Calculations on orthorhombic Fe₅Ni₆Rh (space group Cmmm, no. 65) with r2SCAN meta-GGA yield a states at the Fermi level per eV per atom of its element (Fe 3d) of 0.59, a states at the Fermi level per eV per atom of its element (Ni 3d) of 0.38 and a states at the Fermi level per eV per atom of its element (Rh 4d) of 0.42. Calculations on the 193Ir Mössbauer spectrum of FrIrCl6 (space group R-3m) with r2SCAN+rVV10 yield an isomer shift against Ir metal (Ir) of -0.35 mm/s.